Computed values

Li$_{2}$EuGeSe$_{4}$ (I-42m); r²SCAN; mean net atomic charge of Li from Bader analysis: 0.89 e; mean net atomic charge of Eu from Bader analysis: 1.51 e; mean net atomic charge of Ge from Bader analysis: 1.05 e; mean net atomic charge of Se from Bader analysis: -1.08 e
TaGa (Cmcm); r²SCAN; mean net atomic charge of Ta from Bader analysis: 0.85 e; mean net atomic charge of Ga from Bader analysis: -0.85 e
HfPt$_{6}$Cu (P4/mmm); r²SCAN; mean net atomic charge of Hf from Bader analysis: 2.01 e; mean net atomic charge of Pt from Bader analysis: -0.41 e; mean net atomic charge of Cu from Bader analysis: 0.45 e
Mg2Pt5GaB2 (P4/mbm); r²SCAN; mean net atomic charge of Mg from Bader analysis: 1.68 e; mean net atomic charge of Pt from Bader analysis: -0.88 e; mean net atomic charge of Ga from Bader analysis: 0.70 e; mean net atomic charge of B from Bader analysis: 0.17 e
SrNiIrCu (R3m); r²SCAN; mean net atomic charge of Sr from Bader analysis: 1.41 e; mean net atomic charge of Ni from Bader analysis: -0.22 e; mean net atomic charge of Ir from Bader analysis: -1.03 e; mean net atomic charge of Cu from Bader analysis: -0.15 e
Cs2KBO3 (C2); r²SCAN; mean net atomic charge of Cs from Bader analysis: 0.83 e; mean net atomic charge of K from Bader analysis: 0.82 e; mean net atomic charge of B from Bader analysis: 2.36 e; mean net atomic charge of O from Bader analysis: -1.61 e
Eu$_{2}$Te$_{4}$O$_{11}$ (C2/c); r²SCAN; mean net atomic charge of Eu from Bader analysis: 2.20 e; mean net atomic charge of Te from Bader analysis: 2.35 e; mean net atomic charge of O from Bader analysis: -1.25 e
Ca$_{2}$NiVO$_{6}$ (P2$_{1}$/m); r²SCAN+U; mean net atomic charge of Ca from Bader analysis: 1.61 e; mean net atomic charge of Ni from Bader analysis: 1.46 e; mean net atomic charge of V from Bader analysis: 2.37 e; mean net atomic charge of O from Bader analysis: -1.17 e
CsHf$_{2}$Cl$_{9}$ (P2/c); r²SCAN+rVV10; mean net atomic charge of Cs from Bader analysis: 0.89 e; mean net atomic charge of Hf from Bader analysis: 2.46 e; mean net atomic charge of Cl from Bader analysis: -0.65 e
MgAu$_{7}$Ga$_{2}$Bi$_{2}$ (C2/m); r²SCAN; mean net atomic charge of Mg from Bader analysis: 1.65 e; mean net atomic charge of Au from Bader analysis: -0.58 e; mean net atomic charge of Ga from Bader analysis: 0.65 e; mean net atomic charge of Bi from Bader analysis: 0.55 e
In$_{2}$SnTe$_{4}$ (I-4); r²SCAN+rVV10; mean net atomic charge of In from Bader analysis: 0.80 e; mean net atomic charge of Sn from Bader analysis: 0.75 e; mean net atomic charge of Te from Bader analysis: -0.59 e
monoclinic H$_{6}$TeO$_{6}$; r²SCAN+rVV10; mean net atomic charge of H from Bader analysis: 0.66 e; mean net atomic charge of Te from Bader analysis: 3.52 e; mean net atomic charge of O from Bader analysis: -1.24 e
Mn3F10 (P-1); r²SCAN+U; mean net atomic charge of Mn from Bader analysis: 2.11 e; mean net atomic charge of F from Bader analysis: -0.63 e
Nb$_{3}$GaSi (Cmmm); r²SCAN; mean net atomic charge of Nb from Bader analysis: 0.71 e; mean net atomic charge of Ga from Bader analysis: -0.94 e; mean net atomic charge of Si from Bader analysis: -1.20 e
CaPt2Zn3 (Cmcm); r²SCAN; mean net atomic charge of Ca from Bader analysis: 1.44 e; mean net atomic charge of Pt from Bader analysis: -1.12 e; mean net atomic charge of Zn from Bader analysis: 0.27 e
CsCaBiI$_{6}$ (P312); r²SCAN+rVV10; mean net atomic charge of Cs from Bader analysis: 0.84 e; mean net atomic charge of Ca from Bader analysis: 1.52 e; mean net atomic charge of Bi from Bader analysis: 1.23 e; mean net atomic charge of I from Bader analysis: -0.60 e
SrMgAgIn$_{2}$ (Imm2); r²SCAN; mean net atomic charge of Sr from Bader analysis: 1.39 e; mean net atomic charge of Mg from Bader analysis: 1.39 e; mean net atomic charge of Ag from Bader analysis: -1.24 e; mean net atomic charge of In from Bader analysis: -0.77 e
Sr$_{6}$CaY$_{2}$Cu$_{6}$Ga$_{3}$O$_{21}$ (Cc); r²SCAN; mean net atomic charge of Sr from Bader analysis: 1.61 e; mean net atomic charge of Ca from Bader analysis: 1.58 e; mean net atomic charge of Y from Bader analysis: 2.23 e; mean net atomic charge of Cu from Bader analysis: 1.11 e; mean net atomic charge of Ga from Bader analysis: 1.84 e; mean net atomic charge of O from Bader analysis: -1.33 e
CaV$_{2}$Al$_{20}$ (Fd-3m); r²SCAN; mean net atomic charge of Ca from Bader analysis: 1.25 e; mean net atomic charge of V from Bader analysis: -0.36 e; mean net atomic charge of Al from Bader analysis: -0.03 e
Ca$_{4}$In$_{3}$Sn (P4/mmm); r²SCAN; mean net atomic charge of Ca from Bader analysis: 1.31 e; mean net atomic charge of In from Bader analysis: -1.27 e; mean net atomic charge of Sn from Bader analysis: -1.44 e
manganese fluorosilicate (MnSiF$_{6}$) (P2$_{1}$/c); r²SCAN+U; mean net atomic charge of Mn from Bader analysis: 1.72 e; mean net atomic charge of Si from Bader analysis: 3.42 e; mean net atomic charge of F from Bader analysis: -0.86 e
YPdCu$_{4}$ (F-43m); r²SCAN; mean net atomic charge of Y from Bader analysis: 1.70 e; mean net atomic charge of Pd from Bader analysis: -0.70 e; mean net atomic charge of Cu from Bader analysis: -0.25 e
Mg$_{3}$MnS$_{4}$ (P2/c); r²SCAN; mean net atomic charge of Mg from Bader analysis: 1.71 e; mean net atomic charge of Mn from Bader analysis: 1.31 e; mean net atomic charge of S from Bader analysis: -1.61 e
MgIr$_{2}$In$_{2}$ (Immm); r²SCAN; mean net atomic charge of Mg from Bader analysis: 1.60 e; mean net atomic charge of Ir from Bader analysis: -1.43 e; mean net atomic charge of In from Bader analysis: 0.63 e